Computed values

monoclinic potassium thallium lanthanum fluoride (K2TlLaF8) in P2/m, #10 by r2SCAN → K 3p PDOS per atom integrated over occupied states 6.0, centre of gravity of the occupied K 3p states with respect to the top of the valence band -9.17 eV, Tl 6s PDOS per atom integrated over occupied states 0.7, centre of gravity of the occupied Tl 6s states with respect to the top of the valence band -4.25 eV, Tl 6p PDOS per atom integrated over occupied states 0.5, centre of gravity of the occupied Tl 6p states with respect to the top of the valence band -2.29 eV